Compound  System  Functional  Remark  Result
bare anatase TiO$_{2}$(001)  etch step *TiF + HF(g) → *TiF-F + H (on 1 OH) (HF splitting its H-F bond; once the site has reacted with 1 HF), 1.28 nm² cell  ωB97M-V//r²SCAN+rVV10  not checked against measurements; a barrierless path may exist; a lower path may exist  activation energy from the adsorbed state 0.91 eV; transition state energy with respect to the separated reactants 0.20 eV; activation barrier in the reverse direction 1.12 eV
rutile osmium dioxide  r2SCAN structure  LAK + Boltzmann transport with a constant mean free path  the same calculation in r2SCAN missed its lab check; a component's sign depends on the scattering that is assumed  ordinary low-field Hall coefficient R$_{H}$ for B ∥ a at 295 K (negative for electrons) 5.64 ×10⁻¹⁰ m³/C; weak-field ordinary Hall constant at 295 K for a c-axis field (positive if hole-like) 2.47 ×10⁻¹⁰ m³/C; directional mean of the ordinary Hall coefficient for ω$_{cτ}$ ≪ 1 at 295 K (R$_{H}$ < 0 for electrons) 4.58 ×10⁻¹⁰ m³/C